- ordered Zr$_{0.5}$Ti$_{0.5}$Zn$_{2}$ in F$\bar{4}$3m, No. 216, $\mathrm{Li_{Zn}}$, 1 in 16: PBEsol+DMFT largest lasting moment of a d shell in the paramagnet 1.234 μB, largest instantaneous moment of a d shell 2.012 μB
- InMnI3 in C2/m, (110) surface, 8.5 Å film: PBEsol+DMFT (remark: not the ground state) largest lasting moment of a d shell in the paramagnet 4.843 μB, largest instantaneous moment of a d shell 4.859 μB
- T′-La2CuO4 in I4/mmm: PBEsol+DMFT largest lasting moment of a d shell in the paramagnet 0.154 μB, largest instantaneous moment of a d shell 0.729 μB
- Ti2AgAl3 in R-3m: PBEsol+DMFT largest lasting moment of a d shell in the paramagnet 0.435 μB, largest instantaneous moment of a d shell 1.704 μB